Simulation summary

NaZr$_{3}$N$_{3}$H (Pm$\bar{3}$m, No. 221); DFT-r2SCAN; D$_{calc}$: 5.92 g cm⁻³; cohesive energy E$_{c}$: 5.33 eV atom⁻¹; density of states at the Fermi level: 0.388 per eV per atom
Cu$_{2}$MgSnTe$_{4}$ (I$\bar{4}$2m, No. 121); r2SCAN+rVV10; D$_{calc}$: 5.49 g cm⁻³; formation energy with respect to competing phases: 28 meV per atom; cohesive energy E$_{c}$: 3.30 eV atom⁻¹
LiBC (lithium borocarbide) (I4/mcm, No. 140); r2SCAN+rVV10; D$_{calc}$: 1.87 g cm⁻³; formation energy with respect to competing phases: 334 meV per atom; cohesive energy E$_{c}$: 5.33 eV atom⁻¹
Zn$_{3}$Al$_{2}$Ge$_{3}$P$_{8}$ (I$\bar{4}$3m, No. 217); r2SCAN+rVV10; D$_{calc}$: 3.71 g cm⁻³; formation energy with respect to competing phases: 67 meV per atom; cohesive energy E$_{c}$: 3.64 eV atom⁻¹